Relaxed structures from a DFT study of N on O's site near the interface of Al2O3 on Al0.25Ga0.75N(0001)

They can include metastable forms and reference structures, such as a clean host or a free molecule. Learned potentials proposed many of the starting structures, and made any amorphous part.

A periodic cell (Al71Ga56H4N76O78, charge -1), relaxed in HSE06:
285
Lattice="11.4785 0 0 -0.4415 11.47 0 -0.3357 -0.4538 23.5157" pbc="T T T"
N 3.499 0.893 0.034
N 0.817 10.083 0.034
N 5.586 3.181 0.068
N 2.534 3.998 0.126
N 10.953 4.797 0.102
N 7.848 5.494 0.082
N 0.365 1.683 0.204
N 8.729 2.398 0.165
N 4.719 6.289 0.215
N 6.931 8.59 0.188
N 3.948 9.324 0.204
N 6.543 0.163 0.319
N 1.741 7.079 0.271
N 10.05 7.845 0.315
N 9.132 10.914 0.321
Al 5.181 1.459 0.733
Ga 2.19 2.18 0.726
Ga 10.484 3.009 0.742
Ga 7.354 3.72 0.694
Ga 2.577 10.614 0.73
Ga 4.323 4.465 0.768
Ga 1.223 5.255 0.791
Ga 9.58 6.001 0.796
Ga 6.543 6.764 0.78
Al 3.491 7.582 0.826
Ga 0.366 8.357 0.831
Al 5.658 9.83 0.833
Ga 10.979 11.33 0.788
Al 8.294 0.71 0.873
Ga 8.674 9.089 0.889
N 5.174 1.392 2.681
N 2.154 2.169 2.707
N 10.517 2.969 2.704
N 7.4 3.725 2.699
N 4.315 4.49 2.735
N 6.523 6.798 2.741
N 3.398 7.562 2.724
N 5.657 9.888 2.733
N 2.554 10.665 2.709
N 10.954 11.368 2.742
N 8.245 0.677 2.757
N 1.239 5.302 2.754
N 9.614 6.013 2.76
N 0.394 8.307 2.784
N 8.726 9.088 2.812
Al 6.503 0.177 3.329
Al 3.443 0.926 3.329
Ga 0.366 1.695 3.347
Ga 8.737 2.472 3.348
Ga 5.638 3.193 3.319
Ga 2.548 3.976 3.341
Ga 4.75 6.285 3.345
Ga 3.867 9.366 3.336
Ga 10.95 4.747 3.374
Ga 7.834 5.503 3.354
Al 1.683 7.045 3.363
Ga 10.072 7.805 3.373
Ga 6.951 8.58 3.394
Ga 0.814 10.114 3.385
Ga 9.169 10.886 3.382
N 6.521 0.174 5.236
N 3.404 0.894 5.254
N 0.311 1.719 5.311
N 8.783 2.473 5.314
N 5.643 3.212 5.283
N 2.542 3.975 5.298
N 10.926 4.705 5.339
N 7.811 5.543 5.313
N 4.793 6.314 5.309
N 1.665 7.034 5.268
N 10.035 7.836 5.33
N 3.839 9.385 5.294
N 0.826 10.125 5.338
N 9.173 10.836 5.341
N 6.987 8.562 5.352
Ga 8.285 0.676 5.92
Ga 5.176 1.425 5.898
Ga 2.096 2.19 5.941
Al 10.504 2.956 5.944
Ga 7.414 3.732 5.914
Ga 4.318 4.506 5.889
Ga 1.222 5.252 5.946
Ga 9.605 6.024 5.918
Al 6.528 6.805 5.906
Ga 3.428 7.581 5.911
Ga 0.348 8.325 5.93
Al 8.733 9.083 5.925
Ga 5.631 9.866 5.91
Al 2.551 10.628 5.921
Ga 11.39 -0.084 5.957
N 4.267 4.495 7.833
N 6.53 6.807 7.798
N 8.75 9.096 7.825
N 2.566 10.604 7.825
N -0.058 -0.053 7.917
N 8.281 0.703 7.883
N 5.159 1.443 7.854
N 2.057 2.226 7.922
N 10.498 2.904 7.858
N 7.435 3.7 7.87
N 1.25 5.225 7.925
N 9.617 6.01 7.863
N 3.431 7.621 7.867
N 0.347 8.313 7.881
N 5.582 9.874 7.86
Ga 5.623 3.235 8.441
Ga 4.755 6.297 8.419
Ga 6.957 8.618 8.442
Ga 6.497 0.187 8.507
Ga 3.394 0.919 8.512
Al 0.329 1.687 8.542
Al 8.746 2.448 8.457
Al 2.57 3.969 8.482
Ga 10.908 4.719 8.508
Ga 7.839 5.524 8.467
Ga 1.678 7.052 8.507
Ga 10.057 7.792 8.504
Al 3.855 9.375 8.472
Ga 0.808 10.091 8.535
Ga 9.193 10.883 8.498
N 8.772 2.47 10.34
N 4.763 6.277 10.34
N 5.596 3.271 10.379
N 2.647 3.979 10.393
N 7.806 5.539 10.416
N 10.058 7.759 10.45
N 6.931 8.701 10.377
N 3.849 9.408 10.37
N 9.211 10.881 10.444
N 6.455 0.2 10.472
N 3.363 0.888 10.482
N 0.3 1.68 10.494
N 10.875 4.7 10.482
N 1.69 7.028 10.477
N 0.845 10.04 10.499
Ga 7.4 3.717 10.916
Ga 1.233 5.203 10.904
Ga 5.119 1.512 11.035
Al 10.454 2.932 11.042
Al 4.376 4.562 11.002
Ga 6.497 6.868 10.968
Ga 3.488 7.592 10.988
Ga 8.743 9.104 11.005
Al 5.582 9.903 11.014
Ga 8.279 0.687 11.055
Ga 2.08 2.229 11.074
Al 2.548 10.595 11.115
Ga -0.064 -0.188 11.186
Ga 9.533 6.013 11.18
Ga 0.336 8.251 11.152
H 8.323 0.716 12.594
O 7.328 3.365 12.745
O 1.187 5.003 12.736
O 6.584 7.358 12.727
O 4.734 2.022 12.847
O 4.715 4.763 12.769
O 3.843 7.462 12.793
O 9.066 8.947 12.82
O 5.292 9.896 12.752
O 10.4 2.982 12.863
O 2.571 10.77 12.905
O 1.873 2.428 12.995
O 8.991 6.111 13.006
O 0.236 7.861 13.044
O -0.256 10.725 12.985
Al 5.682 3.385 13.634
Al 8.144 7.645 13.566
Al 0.501 3.578 13.672
Al 5.295 8.284 13.726
Al 8.747 2.848 13.751
Al 3.958 6.034 13.843
Al 0.851 6.378 13.818
Al 4.125 10.72 13.881
Al 3.323 2.143 13.99
Al 10.573 9.172 13.966
Al 1.124 11.13 14.188
O 8.7 1.275 14.619
O -0.366 5.343 14.586
O 2.39 6.177 14.727
O 5.557 0.386 14.824
Al 9.328 5.712 14.804
O 6.963 8.563 14.758
O 4.147 3.51 14.853
O 5.108 6.776 14.914
O 4.201 9.286 14.91
O 3.12 0.648 14.978
O 9.032 3.951 15.047
O 9.605 7.603 14.982
O 0.445 0.771 15.092
O 6.705 2.907 15.072
O 0.724 9.627 15.106
O 9.466 10.188 15.103
Al 10.165 0.432 15.27
Al 7.057 1.077 15.436
O 0.803 3.319 15.399
O 7.509 5.849 15.502
Al 8.012 9.529 15.85
Al 6.509 7.239 16.016
Al 7.504 4.142 16.178
Al -0.166 4.689 16.319
Al 4.544 0.732 16.374
O 7.29 11.008 16.412
Al 2.299 6.346 16.54
Al 0.532 1.914 16.576
Al 4.345 3.845 16.598
Al 3.96 8.986 16.621
O 10.298 1.258 16.797
O 9.71 5.674 16.781
Al 0.992 9.151 16.79
Al 9.658 7.459 16.936
O 6.178 1.342 17.032
O 0.69 6.014 16.958
O 7.996 8.155 16.975
O 3.827 2.238 17.134
N 2.451 8.061 17.094
O 5.931 4.412 17.219
O 5.343 7.955 17.232
O 3.254 5.05 17.324
O 10.776 8.814 17.29
O 3.997 10.669 17.33
O -0.241 3.382 17.561
O 8.485 3.698 17.665
Al 7.171 0.279 17.933
O 1.492 1.385 18.04
Al 9.604 2.381 17.964
O 1.536 9.965 18.354
Al 9.088 5.238 18.563
O 8.476 1.113 18.664
Al 3.27 2.244 18.812
O 9.727 7.041 18.834
Al 5.083 7.595 18.944
Al 5.889 4.556 19.038
Al 10.317 9.276 18.961
O 5.927 10.725 19.117
Al 1.514 -0.018 19.153
Al 2.009 8.325 19.193
O 8.692 10.026 19.208
Al 4.1 10.602 19.237
O -0.639 10.973 19.244
Al 0.283 3.341 19.34
O 2.112 3.573 19.266
Al 2.938 5.201 19.261
O 4.66 5.928 19.306
O 1.689 6.491 19.408
O 3.82 8.782 19.354
O 3.414 0.565 19.497
O 10.53 2.071 19.505
O 4.79 3.207 19.528
O 10.637 4.806 19.532
Al 9.824 0.41 19.588
O 7.526 5.105 19.578
Al -0.151 6.562 19.663
Al 7.122 9.601 19.728
O 6.517 8.007 19.812
O 0.14 8.414 19.845
O 1.593 -0.309 21.047
O 6.705 2.001 21.241
O 0.547 3.5 21.236
O 3.07 5.019 21.196
O 2.051 8.575 21.239
O 4.002 10.567 21.218
O 9.273 0.523 21.31
Al 5.222 2.864 21.417
O 5.798 4.674 21.443
O 10.829 6.291 21.443
O 3.43 2.211 21.463
O 8.925 3.76 21.489
Al 7.589 5.037 21.511
Al 0.531 9.488 21.545
O 7.261 9.657 21.5
Al 3.198 0.388 21.563
O 8.027 6.828 21.611
O 4.844 7.544 21.607
O 10.052 9.181 21.588
Al 2.243 3.549 21.747
Al 10.592 4.466 21.672
Al 8.322 2.037 21.784
Al 6.634 7.98 21.75
Al 3.654 8.909 21.805
Al 4.478 5.811 21.86
Al 9.643 7.453 21.996
Al 8.775 10.375 22.015
H 0.035 1.211 22.701
H 6.221 -0.303 22.81
H 1.375 6.654 22.767

A periodic cell (Al71Ga56H4N76O78, charge +3), relaxed in HSE06:
285
Lattice="11.4785 0 0 -0.4415 11.47 0 -0.3357 -0.4538 23.5157" pbc="T T T"
N 3.472 0.871 0.014
N 5.552 3.172 0.026
N 2.509 3.992 0.127
N 10.93 4.78 0.148
N 7.811 5.481 0.062
N 0.773 10.067 0.053
N 0.337 1.669 0.206
N 8.7 2.39 0.166
N 4.683 6.279 0.203
N 6.883 8.577 0.19
N 6.513 0.151 0.324
N 1.71 7.067 0.292
N 10.008 7.837 0.326
N 3.921 9.313 0.265
N 9.097 10.903 0.323
Al 5.155 1.446 0.737
Ga 2.158 2.168 0.736
Ga 7.327 3.705 0.707
Ga 10.456 2.986 0.776
Ga 4.296 4.452 0.784
Ga 1.203 5.244 0.835
Ga 9.543 5.989 0.826
Ga 6.511 6.751 0.795
Ga 2.539 10.611 0.774
Ga 10.934 11.328 0.814
Al 8.263 0.704 0.891
Al 3.458 7.557 0.869
Ga 0.327 8.331 0.865
Ga 8.635 9.082 0.911
Al 5.64 9.826 0.879
N 5.152 1.385 2.671
N 2.135 2.158 2.702
N 10.497 2.955 2.718
N 7.376 3.715 2.69
N 4.297 4.478 2.732
N 6.5 6.784 2.74
N 3.378 7.545 2.746
N 2.53 10.654 2.722
N 10.931 11.355 2.75
N 8.225 0.668 2.762
N 1.221 5.288 2.775
N 9.588 6.001 2.769
N 0.371 8.291 2.798
N 8.701 9.075 2.819
N 5.638 9.876 2.756
Al 6.485 0.169 3.338
Al 3.424 0.918 3.337
Ga 5.619 3.182 3.327
Ga 0.348 1.682 3.358
Ga 8.716 2.462 3.355
Ga 2.532 3.962 3.355
Ga 10.929 4.734 3.389
Ga 7.81 5.491 3.367
Ga 4.733 6.27 3.366
Al 1.662 7.031 3.387
Ga 10.046 7.794 3.391
Ga 6.932 8.563 3.413
Ga 3.848 9.351 3.355
Ga 0.787 10.099 3.401
Ga 9.146 10.874 3.395
N 6.51 0.163 5.237
N 3.392 0.883 5.252
N 0.303 1.707 5.315
N 8.771 2.465 5.31
N 5.634 3.204 5.283
N 2.534 3.964 5.307
N 10.915 4.696 5.348
N 7.799 5.533 5.318
N 4.782 6.3 5.324
N 1.653 7.021 5.285
N 10.024 7.824 5.341
N 3.827 9.369 5.305
N 0.812 10.109 5.345
N 9.163 10.822 5.345
N 6.977 8.545 5.362
Ga 8.278 0.667 5.904
Ga 5.166 1.415 5.881
Ga 2.087 2.178 5.938
Al 10.494 2.944 5.938
Ga 7.408 3.722 5.91
Ga 4.309 4.492 5.894
Ga 1.211 5.24 5.949
Ga 9.593 6.014 5.921
Al 6.52 6.792 5.914
Ga 3.415 7.566 5.918
Ga 0.337 8.311 5.938
Al 8.723 9.071 5.931
Ga 5.623 9.852 5.902
Al 2.539 10.617 5.913
Ga 11.379 -0.096 5.952
N 5.162 1.432 7.833
N 4.267 4.48 7.847
N 6.528 6.792 7.812
N 8.745 9.084 7.836
N 2.562 10.592 7.817
N -0.06 -0.065 7.915
N 8.287 0.694 7.862
N 2.061 2.216 7.927
N 10.497 2.893 7.855
N 7.443 3.693 7.868
N 1.246 5.214 7.936
N 9.615 6.003 7.869
N 3.424 7.603 7.885
N 0.347 8.296 7.896
N 5.584 9.858 7.856
Al 8.747 2.432 8.438
Ga 5.638 3.216 8.408
Ga 4.754 6.283 8.405
Ga 6.954 8.604 8.431
Al 3.854 9.367 8.442
Ga 6.51 0.18 8.453
Ga 3.404 0.904 8.471
Al 0.329 1.677 8.514
Al 2.564 3.961 8.47
Ga 10.903 4.705 8.489
Ga 7.843 5.512 8.46
Ga 1.671 7.031 8.512
Ga 10.055 7.782 8.497
Ga 0.804 10.081 8.512
Ga 9.189 10.879 8.475
N 8.776 2.444 10.328
N 4.767 6.26 10.349
N 3.858 9.407 10.349
N 6.481 0.195 10.406
N 5.634 3.246 10.354
N 2.645 3.973 10.41
N 7.82 5.536 10.431
N 6.926 8.684 10.394
N 9.213 10.878 10.43
N 3.397 0.868 10.455
N 0.316 1.674 10.482
N 10.866 4.682 10.47
N 1.698 7 10.529
N 10.065 7.755 10.461
N 0.849 10.032 10.489
Ga 7.431 3.704 10.892
Al 4.404 4.515 10.92
Ga 1.208 5.171 10.921
Ga 6.506 6.855 10.941
Ga 3.504 7.602 10.922
Al 5.59 9.934 10.935
Ga 8.279 0.671 11.047
Ga 5.163 1.483 10.962
Ga 2.114 2.192 10.98
Al 10.447 2.909 11.004
Ga 8.747 9.107 10.962
Ga -0.061 -0.187 11.125
Ga 9.554 6.004 11.15
Ga 0.344 8.251 11.137
Al 2.552 10.586 11.067
H 8.236 0.658 12.588
O 4.803 4.671 12.706
O 5.322 10.032 12.702
O 4.876 1.945 12.821
O 10.425 2.901 12.843
O 7.438 3.434 12.754
O 0.955 4.919 12.781
O 6.563 7.301 12.768
O 4.003 7.564 12.758
O 9.027 8.977 12.812
O 2.566 10.749 12.873
O 1.994 2.339 12.963
O -0.264 10.755 12.964
O 9.069 6.152 13.051
O 0.24 7.891 13.071
Al 0.587 3.324 13.532
Al 8.141 7.658 13.536
Al 5.811 3.332 13.603
Al 4.151 6.04 13.566
Al 5.383 8.482 13.573
Al 8.819 2.93 13.813
Al 0.882 6.371 13.798
Al 4.119 10.823 13.847
Al 3.469 2.082 13.917
Al 10.548 9.241 13.868
Al 1.154 11.147 14.103
O 2.558 6.088 14.453
O 8.781 1.32 14.61
O 5.644 0.383 14.828
Al 9.405 5.89 14.815
O 6.864 8.522 14.774
O 3.24 0.588 14.909
O 4.332 3.345 14.877
O 4.249 9.293 14.863
O -0.229 5.821 15.001
O 0.525 0.793 15.062
O 6.941 2.959 15.054
O 9.376 4.067 15.099
O 4.978 6.418 15.126
O 9.407 7.719 15.06
O 0.701 9.709 15.123
O 9.482 10.225 15.078
Al 10.231 0.463 15.207
O 0.659 3.32 15.282
Al 7.159 1.062 15.42
O 7.579 5.821 15.591
Al 8.039 9.498 15.814
Al 3.427 6.166 15.978
Al 10.958 4.448 16.113
Al 6.526 7.199 16.05
Al 4.609 0.766 16.339
Al 7.498 4.153 16.283
O 7.293 10.974 16.4
N 2.706 7.85 16.524
Al 0.57 1.918 16.559
Al 4.456 3.672 16.636
O 1.498 7.792 16.602
Al 4.161 9.178 16.59
O 10.34 1.284 16.747
Al 0.566 9.474 16.82
O 6.24 1.388 16.992
O 9.85 5.778 16.983
O 7.84 8.163 17.026
Al 9.489 7.509 17.069
O 3.812 2.149 17.173
O 3.289 4.948 17.168
O 5.233 7.879 17.195
O 5.966 4.354 17.291
O 3.999 10.733 17.319
O 10.528 8.907 17.391
O -0.174 3.42 17.525
O 8.578 3.716 17.646
Al 7.188 0.284 17.919
O 1.476 1.279 17.985
Al 9.635 2.346 17.957
O 1.509 9.816 18.275
O 8.5 1.116 18.633
Al 9.077 5.224 18.638
Al 3.263 2.218 18.865
O 9.654 7.19 18.986
Al 5.019 7.58 18.971
Al 1.488 -0.083 19.142
Al 5.856 4.535 19.148
O 3.665 8.74 19.11
O 5.87 10.75 19.087
O 2.081 3.585 19.166
Al 2.875 5.205 19.233
O 4.579 5.91 19.214
O 1.605 6.555 19.184
Al 10.15 9.193 19.177
O -0.667 10.902 19.244
Al 0.264 3.386 19.344
O 8.598 10.078 19.261
Al 4.07 10.598 19.26
O 3.351 0.504 19.49
O 10.571 2.062 19.47
O 4.747 3.173 19.524
O 10.651 4.869 19.48
Al 1.894 8.364 19.509
Al 9.821 0.401 19.602
O 7.518 5.102 19.58
Al -0.231 6.583 19.757
O 6.443 8.044 19.792
Al 7.035 9.644 19.775
O 0.123 8.421 19.958
O 1.577 -0.387 21.025
O 2.991 5.055 21.14
O 6.7 2.033 21.207
O 0.53 3.55 21.21
O 3.954 10.487 21.169
O 9.255 0.536 21.307
O 2.049 8.544 21.311
O 3.363 2.197 21.409
O 5.743 4.691 21.354
Al 5.198 2.836 21.471
O 8.925 3.769 21.478
O 10.78 6.276 21.485
O 4.773 7.542 21.545
O 9.96 9.175 21.531
O 7.171 9.676 21.529
Al 3.154 0.36 21.578
Al 7.561 5.032 21.556
O 7.964 6.835 21.598
Al 0.472 9.493 21.651
Al 8.304 2.045 21.801
Al 2.211 3.559 21.777
Al 10.575 4.449 21.782
Al 6.581 7.984 21.781
Al 4.414 5.804 21.87
Al 3.64 8.9 21.939
Al 9.57 7.443 22.028
Al 8.702 10.392 22.029
H -0.012 1.197 22.703
H 6.215 -0.332 22.817
H 1.345 6.628 22.79

A periodic cell (Al71Ga56H4N76O78, charge +3, net moment 2 μB), relaxed in HSE06:
285
Lattice="11.4785 0 0 -0.4415 11.47 0 -0.3357 -0.4538 23.5157" pbc="T T T"
N 3.47 0.869 0.016
N 5.55 3.17 0.025
N 0.772 10.065 0.048
N 2.509 3.988 0.129
N 10.931 4.778 0.147
N 7.811 5.479 0.062
N 0.336 1.668 0.205
N 8.7 2.389 0.167
N 4.684 6.276 0.205
N 6.883 8.575 0.19
N 6.513 0.15 0.324
N 1.71 7.065 0.291
N 10.007 7.837 0.324
N 3.92 9.311 0.261
N 9.096 10.901 0.318
Al 5.155 1.444 0.737
Ga 2.157 2.165 0.739
Ga 7.327 3.704 0.706
Ga 10.456 2.985 0.776
Ga 4.296 4.45 0.785
Ga 1.203 5.242 0.834
Ga 9.543 5.988 0.825
Ga 6.511 6.75 0.796
Ga 2.538 10.608 0.772
Ga 10.933 11.326 0.811
Al 8.263 0.702 0.889
Al 3.458 7.556 0.867
Ga 0.326 8.33 0.862
Ga 8.634 9.081 0.909
Al 5.639 9.825 0.877
N 5.153 1.384 2.671
N 2.135 2.157 2.703
N 10.498 2.955 2.717
N 7.376 3.715 2.69
N 4.297 4.477 2.732
N 6.501 6.783 2.741
N 3.379 7.544 2.745
N 2.53 10.653 2.72
N 10.931 11.354 2.747
N 8.226 0.667 2.761
N 1.222 5.288 2.774
N 9.589 6 2.768
N 0.371 8.291 2.796
N 8.702 9.075 2.818
N 5.638 9.875 2.754
Al 6.486 0.169 3.337
Al 3.425 0.917 3.336
Ga 5.62 3.182 3.327
Ga 0.348 1.681 3.358
Ga 8.716 2.461 3.354
Ga 2.532 3.961 3.355
Ga 10.929 4.734 3.388
Ga 7.811 5.49 3.366
Ga 4.734 6.27 3.365
Al 1.662 7.031 3.385
Ga 10.047 7.794 3.39
Ga 6.933 8.564 3.412
Ga 3.848 9.35 3.354
Ga 0.788 10.099 3.4
Ga 9.147 10.873 3.393
N 6.512 0.164 5.235
N 3.393 0.884 5.252
N 0.305 1.708 5.315
N 8.773 2.466 5.309
N 5.636 3.205 5.283
N 2.535 3.965 5.307
N 10.917 4.696 5.347
N 7.801 5.533 5.318
N 4.784 6.301 5.323
N 1.654 7.022 5.283
N 10.025 7.825 5.34
N 3.828 9.37 5.304
N 0.814 10.11 5.344
N 9.165 10.822 5.344
N 6.979 8.546 5.361
Ga 8.28 0.668 5.903
Ga 5.168 1.416 5.88
Ga 2.089 2.18 5.937
Al 10.495 2.946 5.938
Ga 7.41 3.723 5.91
Ga 4.31 4.493 5.894
Ga 1.212 5.242 5.948
Ga 9.595 6.015 5.921
Al 6.522 6.792 5.913
Ga 3.417 7.567 5.917
Ga 0.338 8.312 5.936
Al 8.725 9.072 5.929
Ga 5.625 9.853 5.901
Al 2.541 10.617 5.912
Ga 11.38 -0.095 5.95
N 5.164 1.435 7.832
N 4.269 4.482 7.847
N 6.531 6.794 7.811
N 8.748 9.086 7.835
N 2.564 10.594 7.815
N -0.057 -0.063 7.913
N 8.29 0.697 7.861
N 2.063 2.219 7.927
N 10.499 2.896 7.855
N 7.445 3.695 7.869
N 1.248 5.216 7.936
N 9.618 6.004 7.87
N 3.426 7.605 7.884
N 0.35 8.298 7.895
N 5.586 9.86 7.854
Al 8.75 2.434 8.438
Ga 5.64 3.219 8.408
Ga 4.757 6.285 8.404
Ga 6.957 8.606 8.429
Al 3.856 9.369 8.44
Ga 6.512 0.182 8.451
Ga 3.406 0.907 8.47
Al 0.331 1.68 8.512
Al 2.566 3.965 8.471
Ga 10.906 4.707 8.49
Ga 7.846 5.514 8.46
Ga 1.674 7.033 8.511
Ga 10.058 7.784 8.496
Ga 0.807 10.083 8.51
Ga 9.191 10.881 8.473
N 8.779 2.448 10.329
N 4.772 6.263 10.347
N 3.861 9.409 10.347
N 6.484 0.198 10.404
N 5.637 3.25 10.354
N 2.647 3.978 10.411
N 7.825 5.539 10.432
N 6.931 8.686 10.391
N 9.216 10.882 10.428
N 3.4 0.873 10.453
N 0.32 1.679 10.48
N 10.871 4.686 10.473
N 1.701 7.004 10.528
N 10.069 7.758 10.461
N 0.852 10.035 10.486
Ga 7.435 3.707 10.893
Al 4.407 4.519 10.921
Ga 1.212 5.177 10.928
Ga 6.51 6.858 10.939
Ga 3.508 7.605 10.919
Al 5.593 9.936 10.93
Ga 8.282 0.674 11.045
Ga 5.166 1.486 10.961
Ga 2.117 2.196 10.979
Al 10.452 2.913 11.005
Ga 8.751 9.111 10.961
Ga -0.057 -0.181 11.119
Ga 0.348 8.255 11.136
Al 2.555 10.59 11.065
Ga 9.558 6.008 11.152
H 8.237 0.66 12.587
O 4.801 4.676 12.708
O 5.328 10.03 12.696
O 4.88 1.949 12.819
O 10.432 2.909 12.844
O 7.441 3.441 12.757
O 0.966 4.936 12.792
O 6.57 7.306 12.765
O 4.005 7.561 12.754
O 9.035 8.983 12.811
O 2.57 10.756 12.87
O 1.997 2.348 12.963
O -0.256 10.768 12.958
O 9.075 6.159 13.055
O 0.245 7.902 13.074
Al 0.593 3.335 13.534
Al 8.147 7.665 13.534
Al 5.813 3.335 13.604
Al 4.143 6.042 13.569
Al 5.387 8.48 13.568
Al 8.824 2.936 13.813
Al 0.889 6.388 13.814
Al 4.124 10.82 13.84
Al 3.473 2.085 13.915
Al 10.56 9.26 13.858
Al 1.158 11.162 14.103
O 2.562 6.102 14.478
O 8.78 1.324 14.606
O 5.643 0.382 14.823
Al 9.403 5.896 14.822
O 6.865 8.523 14.774
O 4.25 9.292 14.85
O 3.236 0.593 14.908
O 4.335 3.347 14.876
O -0.228 5.835 15.012
O 0.523 0.811 15.051
O 6.94 2.957 15.057
O 9.382 4.071 15.099
O 4.982 6.429 15.122
O 9.392 7.724 15.07
O 0.697 9.73 15.122
O 9.49 10.232 15.07
Al 10.231 0.472 15.199
O 0.665 3.333 15.284
Al 7.157 1.057 15.416
O 7.576 5.816 15.594
Al 8.054 9.49 15.811
Al 3.451 6.179 15.992
Al 6.533 7.199 16.049
Al 10.959 4.453 16.116
Al 4.604 0.751 16.336
Al 7.494 4.149 16.287
O 7.301 10.968 16.393
Al 0.571 1.924 16.555
Al 4.456 3.664 16.635
O 1.394 7.738 16.638
Al 4.182 9.154 16.563
O 10.34 1.285 16.743
N 2.61 7.778 16.67
Al 0.515 9.499 16.81
O 6.235 1.371 16.991
O 9.845 5.779 16.988
O 7.827 8.161 17.032
Al 9.476 7.508 17.086
O 3.814 2.141 17.172
O 3.297 4.947 17.163
O 5.218 7.856 17.189
O 5.964 4.347 17.293
O 3.989 10.7 17.302
O 10.484 8.931 17.392
O -0.175 3.422 17.526
O 8.577 3.713 17.646
Al 7.194 0.274 17.913
O 1.472 1.275 17.978
Al 9.636 2.345 17.954
O 1.492 9.81 18.252
O 8.501 1.115 18.629
Al 9.075 5.218 18.642
Al 3.267 2.213 18.866
O 9.652 7.188 18.991
Al 5.008 7.577 18.977
Al 1.487 -0.089 19.134
O 3.668 8.748 19.135
O 5.867 10.746 19.078
O 2.083 3.579 19.164
Al 5.854 4.532 19.15
Al 2.873 5.199 19.247
O 4.575 5.905 19.219
O 1.602 6.538 19.212
Al 10.142 9.195 19.191
O -0.669 10.902 19.248
Al 0.265 3.384 19.344
O 8.591 10.082 19.267
Al 4.071 10.589 19.263
O 3.351 0.494 19.476
O 10.57 2.062 19.469
O 4.748 3.168 19.526
O 10.648 4.865 19.484
Al 1.893 8.354 19.494
Al 9.819 0.403 19.603
O 7.516 5.098 19.58
Al -0.229 6.578 19.761
O 6.439 8.041 19.787
Al 7.029 9.641 19.774
O 0.124 8.419 19.949
O 1.58 -0.39 21.019
O 2.996 5.043 21.147
O 6.7 2.029 21.207
O 0.531 3.546 21.21
O 3.957 10.492 21.176
O 9.254 0.535 21.307
O 2.047 8.542 21.304
O 3.361 2.189 21.405
O 5.744 4.687 21.355
Al 5.197 2.831 21.471
O 8.924 3.767 21.479
O 10.778 6.274 21.487
O 4.772 7.537 21.545
O 9.956 9.171 21.519
O 7.166 9.673 21.528
Al 3.154 0.355 21.582
Al 7.561 5.03 21.557
O 7.962 6.833 21.596
Al 0.477 9.489 21.645
Al 8.303 2.044 21.802
Al 2.211 3.55 21.78
Al 10.575 4.446 21.78
Al 6.578 7.98 21.782
Al 4.416 5.799 21.874
Al 3.638 8.898 21.933
Al 9.568 7.441 22.026
Al 8.698 10.389 22.024
H -0.012 1.196 22.702
H 6.213 -0.333 22.817
H 1.346 6.626 22.788
